First-principles data

O vacancy with 2 added F atoms near the amorphous Al₂O₃/amorphous InGaZnO₄ interface, in the amorphous InGaZnO₄, 0.7 Å away from interface 2
functional: r²SCAN
remark: one site in one model; the same calculation in HSE06 missed its lab check
(+2/0) charge transition level above the VBM of amorphous InGaZnO₄: 0.41 eV

O vacancy in the vicinity of the a-InGaZnO₄/a-SiO₂ interface, in the amorphous SiO₂, 0.3 Å away from interface 1
functional: r²SCAN
remark: one site in one model; one charge is only metastable; a nearby site is lower; a lower state of another sort isn't counted; the same calculation in HSE06 missed its lab check
(+2/+1) charge transition level above the VBM of amorphous InGaZnO₄: 1.89 eV
(+2/0) charge transition level above the VBM of amorphous InGaZnO₄: 1.68 eV

interstitial H near the a-HfO₂/a-InGaZnO₄ interface, d = 1.9 Å from interface 1 into a-InGaZnO₄, bonding: 1 O (q = +1), 1 O (q = -1)
functional: TASK
remark: one site in one model; one charge is only metastable; the glass itself may hold the carrier; the H stays a proton, with its electrons on the stack's own atoms; its depth differs with its charge; the same calculation in HSE06 missed its lab check
(+1/-1) charge transition level above the VBM of amorphous InGaZnO₄: 2.74 eV